Calculated properties

Within DFT (r2SCAN), CmHSe [P-6m2] is found to have an electron density of states mass of 0.47 m_e, an effective density of conduction states at 300 K of 8.1e+18 per cm³, a distance to the next conduction band of its spin of 0.44 eV, a hole mass of 0.40 m_e, a hole density of states mass of 0.51 m_e and an effective density of valence states at 300 K of 9.1e+18 per cm³.

Within DFT (r2SCAN), KNaYF5 [C2/c] is found to have an electron density of states mass of 0.63 m_e, an effective density of conduction states at 300 K of 1.3e+19 per cm³, a distance to the next conduction band of 1.75 eV, a hole mass of 24 m_e, a hole density of states mass of 19 m_e and an effective density of valence states at 300 K of 2e+21 per cm³.

CrCsP<sub>2</sub>SeS<sub>6</sub> [C2] was studied in r²SCAN+rVV10, where its electron density of states mass equals 7.5 m_e, its effective density of conduction states at 300 K equals 5.1e+20 per cm³, its distance to the next conduction band of its spin equals 0.00 eV, its hole mass equals 3.5 m_e, its hole density of states mass equals 3.6 m_e and its effective density of valence states at 300 K equals 1.7e+20 per cm³.

Within DFT (r2SCAN), K2Tl3PuO6 [C2/m] is found to have an electron density of states mass of 2.9 m_e, an effective density of conduction states at 300 K of 1.3e+20 per cm³, a distance to the next conduction band of its spin of 0.04 eV, a hole mass of 1.1 m_e, a hole density of states mass of 1.1 m_e and an effective density of valence states at 300 K of 3.1e+19 per cm³.

Within r²SCAN+U, MnSnO<sub>5</sub>P [P-1] is found to have an electron density of states mass of 2.5 m_e, an effective density of conduction states at 300 K of 9.9e+19 per cm³, a distance to the next conduction band of its spin of 0.02 eV, a hole mass of 8.6 m_e, a hole density of states mass of 6.5 m_e and an effective density of valence states at 300 K of 4.2e+20 per cm³.

Pb(BF4)Br [C2/m] was studied in r²SCAN+rVV10, where its electron density of states mass equals 1.6 m_e, its effective density of conduction states at 300 K equals 5.3e+19 per cm³, its distance to the next conduction band equals 0.62 eV, its hole mass equals 1.6 m_e, its hole density of states mass equals 9.5 m_e and its effective density of valence states at 300 K equals 7.4e+20 per cm³.

CoBiAgF<sub>6</sub> [P-31c] was studied in r²SCAN+U, where its electron density of states mass equals 1.3 m_e, its effective density of conduction states at 300 K equals 3.8e+19 per cm³, its distance to the next conduction band of its spin equals 0.36 eV, its hole mass equals 8.2 m_e, its hole density of states mass equals 8.6 m_e and its effective density of valence states at 300 K equals 6.3e+20 per cm³.

Within DFT (r2SCAN), BaNaPO<sub>4</sub> [P3m1] is found to have an electron density of states mass of 0.51 m_e, an effective density of conduction states at 300 K of 9e+18 per cm³, a distance to the next conduction band of 1.11 eV, a hole mass of 3.0 m_e, a hole density of states mass of 4.8 m_e and an effective density of valence states at 300 K of 2.7e+20 per cm³.

Within r²SCAN+rVV10, UCs<sub>4</sub>S<sub>5</sub> [I4] is found to have an electron density of states mass of 30 m_e, an effective density of conduction states at 300 K of 4.1e+21 per cm³, a distance to the next conduction band of 0.14 eV, a hole mass of 8.7 m_e, a hole density of states mass of 7.0 m_e and an effective density of valence states at 300 K of 4.7e+20 per cm³.

Within DFT (r2SCAN), CoKS<sub>2</sub> [P-3m1] is found to have an electron density of states mass of 2.8 m_e, an effective density of conduction states at 300 K of 1.2e+20 per cm³, a distance to the next conduction band of 0.37 eV, a hole mass of 2.7 m_e, a hole density of states mass of 8.6 m_e and an effective density of valence states at 300 K of 6.3e+20 per cm³.

Within r²SCAN+rVV10, Fr3Bi2Cl9 [P-3m1] is found to have an electron density of states mass of 0.75 m_e, an effective density of conduction states at 300 K of 1.6e+19 per cm³, a distance to the next conduction band of 0.09 eV, a hole mass of 1.4 m_e, a hole density of states mass of 2.5 m_e and an effective density of valence states at 300 K of 9.7e+19 per cm³.

Within r²SCAN+U, PaCo<sub>2</sub>Tl<sub>3</sub>O<sub>6</sub> [C2/m] is found to have an electron density of states mass of 1.3 m_e, an effective density of conduction states at 300 K of 3.9e+19 per cm³, a distance to the next conduction band of its spin of 0.17 eV, a hole mass of 1.3 m_e, a hole density of states mass of 1.8 m_e and an effective density of valence states at 300 K of 6.2e+19 per cm³.

Within DFT (r2SCAN), LiEu2RuO6 [P21/c] is found to have an electron density of states mass of 24 m_e, an effective density of conduction states at 300 K of 2.9e+21 per cm³, a distance to the next conduction band of its spin of 0.00 eV, a hole mass of 4.0 m_e, a hole density of states mass of 6.7 m_e and an effective density of valence states at 300 K of 4.3e+20 per cm³.

Within DFT (r2SCAN), VBi<sub>3</sub>O<sub>7</sub> [P-1] is found to have an electron density of states mass of 7.1 m_e, an effective density of conduction states at 300 K of 4.7e+20 per cm³, a distance to the next conduction band of 0.01 eV, a hole mass of 16 m_e, a hole density of states mass of 11 m_e and an effective density of valence states at 300 K of 9.1e+20 per cm³.

C<sub>3</sub>H<sub>6</sub>NO<sub>5</sub>PZn [P2<sub>1</sub>/c] was studied in r²SCAN+rVV10, where its electron density of states mass equals 2.7 m_e, its effective density of conduction states at 300 K equals 1.1e+20 per cm³, its distance to the next conduction band equals 0.01 eV, its hole mass equals 4.9 m_e, its hole density of states mass equals 6.4 m_e and its effective density of valence states at 300 K equals 4e+20 per cm³.

Within r²SCAN+rVV10, Ca<sub>3</sub>Na<sub>2</sub>Br<sub>8</sub> [C2/m] is found to have an electron density of states mass of 0.39 m_e, an effective density of conduction states at 300 K of 6.2e+18 per cm³, a distance to the next conduction band of 0.09 eV, a hole mass of 3.3 m_e, a hole density of states mass of 4.6 m_e and an effective density of valence states at 300 K of 2.5e+20 per cm³.

Sr4SnI4 [C2/m] was studied in r²SCAN+rVV10, where its electron density of states mass equals 0.54 m_e, its effective density of conduction states at 300 K equals 1e+19 per cm³, its distance to the next conduction band equals 0.61 eV, its hole mass equals 0.71 m_e, its hole density of states mass equals 1.7 m_e and its effective density of valence states at 300 K equals 5.6e+19 per cm³.

Ta<sub>2</sub>Mn<sub>2</sub>Mg<sub>2</sub>O<sub>9</sub> [P-3c1] was studied in r²SCAN+U, where its electron density of states mass equals 1.6 m_e, its effective density of conduction states at 300 K equals 5.1e+19 per cm³, its distance to the next conduction band of its spin equals 0.16 eV, its hole mass equals 6.5 m_e, its hole density of states mass equals 7.3 m_e and its effective density of valence states at 300 K equals 4.9e+20 per cm³.

Within DFT (r2SCAN), NdAl3B4O12 [No. 155] is found to have an electron density of states mass of 6.1 m_e, an effective density of conduction states at 300 K of 3.8e+20 per cm³, a distance to the next conduction band of 0.47 eV, a hole mass of 12 m_e, a hole density of states mass of 8.4 m_e and an effective density of valence states at 300 K of 6.1e+20 per cm³.

Nb<sub>2</sub>ZrZnO<sub>8</sub> [P2] was studied in DFT (r2SCAN), where its electron density of states mass equals 5.0 m_e, its effective density of conduction states at 300 K equals 2.8e+20 per cm³, its distance to the next conduction band equals 0.07 eV, its hole mass equals 3.4 m_e, its hole density of states mass equals 6.0 m_e and its effective density of valence states at 300 K equals 3.7e+20 per cm³.

Ru<sub>2</sub>ZnBa<sub>3</sub>O<sub>9</sub> [P-3m1] was studied in DFT (r2SCAN), where its electron density of states mass equals 6.2 m_e, its effective density of conduction states at 300 K equals 3.8e+20 per cm³, its distance to the next conduction band of its spin equals 0.12 eV, its hole mass equals 3.3 m_e, its hole density of states mass equals 11 m_e and its effective density of valence states at 300 K equals 8.8e+20 per cm³.

C<sub>18</sub>H<sub>14</sub>N<sub>2</sub> [Pc] was studied in r²SCAN+rVV10, where its electron density of states mass equals 4.2 m_e, its effective density of conduction states at 300 K equals 2.1e+20 per cm³, its distance to the next conduction band equals 0.17 eV, its hole mass equals 5.3 m_e, its hole density of states mass equals 6.7 m_e and its effective density of valence states at 300 K equals 4.3e+20 per cm³.

C16H13ClO3S [P-1] was studied in r²SCAN+rVV10, where its electron density of states mass equals 9.6 m_e, its effective density of conduction states at 300 K equals 7.5e+20 per cm³, its distance to the next conduction band equals 0.04 eV, its hole mass equals 5.8 m_e, its hole density of states mass equals 8.7 m_e and its effective density of valence states at 300 K equals 6.4e+20 per cm³.

HfAg<sub>2</sub>K<sub>2</sub>Te<sub>4</sub> [C222] was studied in r²SCAN+rVV10, where its electron density of states mass equals 0.59 m_e, its effective density of conduction states at 300 K equals 1.1e+19 per cm³, its distance to the next conduction band equals 0.49 eV, its hole mass equals 0.68 m_e, its hole density of states mass equals 0.75 m_e and its effective density of valence states at 300 K equals 1.6e+19 per cm³.

FeCaF<sub>6</sub> [P-1] was studied in r²SCAN+U, where its electron density of states mass equals 8.0 m_e, its effective density of conduction states at 300 K equals 5.7e+20 per cm³, its distance to the conduction bottom of the other spin equals 1.77 eV, its hole mass equals 4.8 m_e, its hole density of states mass equals 5.6 m_e and its effective density of valence states at 300 K equals 3.3e+20 per cm³.

Within r²SCAN+U, Mo<sub>5</sub>FeMg<sub>4</sub>Sr<sub>10</sub>O<sub>30</sub> [P-1] is found to have an electron density of states mass of 1.8 m_e, an effective density of conduction states at 300 K of 6e+19 per cm³, a distance to the next conduction band of its spin of 0.00 eV, a distance to the conduction bottom of the other spin of 0.04 eV, a hole mass of 16 m_e and a hole density of states mass of 5.7 m_e.

Within r²SCAN+rVV10, RbFrSb<sub>3</sub> [Fmmm] is found to have an electron density of states mass of 1.7 m_e, an effective density of conduction states at 300 K of 5.5e+19 per cm³, a distance to the next conduction band of 0.09 eV, a hole mass of 0.37 m_e, a hole density of states mass of 0.37 m_e and an effective density of valence states at 300 K of 5.7e+18 per cm³.

ZrHTeCl [R3m] was studied in r²SCAN+rVV10, where its electron density of states mass equals 3.4 m_e, its effective density of conduction states at 300 K equals 1.6e+20 per cm³, its distance to the next conduction band equals 0.37 eV, its hole mass equals 0.89 m_e, its hole density of states mass equals 3.2 m_e and its effective density of valence states at 300 K equals 1.4e+20 per cm³.

Au<sub>2</sub>AgRbS<sub>2</sub> [C2/m] was studied in r²SCAN+rVV10, where its electron density of states mass equals 0.51 m_e, its effective density of conduction states at 300 K equals 9.2e+18 per cm³, its distance to the next conduction band equals 0.42 eV, its hole mass equals 0.49 m_e, its hole density of states mass equals 0.49 m_e and its effective density of valence states at 300 K equals 8.7e+18 per cm³.

Within r²SCAN+rVV10, C<sub>14</sub>H<sub>8</sub>Cl<sub>2</sub> [P-1] is found to have an electron density of states mass of 2.4 m_e, an effective density of conduction states at 300 K of 9.5e+19 per cm³, a distance to the next conduction band of 0.05 eV, a hole mass of 3.9 m_e, a hole density of states mass of 3.2 m_e and an effective density of valence states at 300 K of 1.5e+20 per cm³.

La<sub>2</sub>S<sub>3</sub> [R-3c] was studied in r²SCAN+rVV10, where its electron density of states mass equals 5.5 m_e, its effective density of conduction states at 300 K equals 3.2e+20 per cm³, its distance to the next conduction band equals 0.00 eV, its hole mass equals 2.8 m_e, its hole density of states mass equals 12 m_e and its effective density of valence states at 300 K equals 1e+21 per cm³.

Co<sub>4</sub>Cu<sub>3</sub>TlO<sub>12</sub> [Im-3] was studied in r²SCAN+U, where its electron density of states mass equals 7.5 m_e, its effective density of conduction states at 300 K equals 5.2e+20 per cm³, its distance to the next conduction band equals 0.00 eV, its hole mass equals 2.3 m_e, its hole density of states mass equals 4.9 m_e and its effective density of valence states at 300 K equals 2.7e+20 per cm³.